The initial uptake of isopropoxodimethylaluminium after the inhibitor acetylacetone (enol) (100 Pa; a full layer wherever it stays) on bare W(110) as against amorphous SiO₂ with 4.1 × 10¹⁴ OH/cm² (precursor pressure at the surface 10 Pa) was studied in transition-state theory on optB88-vdW//r²SCAN+rVV10 (no better than guessing on published processes) (remark: r2SCAN+rVV10 missed its lab check on sticking probabilities; first steps on ideal surfaces, not a film's selectivity; one patch of a glass that a learned potential made; the limits are for a further step that takes 1 s or no time; the reference surface relaxed to a lower form; the slab has a lower form; this approach missed its lab check on selectivity; uptake on SiO2 may be too high; uptake on W(110) is rough), where its lower bound on log10 of the ratio of uptake rates, W(110) to SiO₂, at 150 °C equals -14.9, its lower bound on log10 of the ratio of uptake rates, W(110) to SiO₂, at 250 °C equals -15.9, its lower bound on log10 of the ratio of uptake rates, W(110) to SiO₂, at 350 °C equals -16.5, its upper bound on log10 of the uptake-rate ratio, W(110) to SiO₂, at 150 °C equals -11.4, its upper bound on log10 of the uptake-rate ratio, W(110) to SiO₂, at 250 °C equals -10.6 and its upper bound on log10 of the uptake-rate ratio, W(110) to SiO₂, at 350 °C equals -9.9.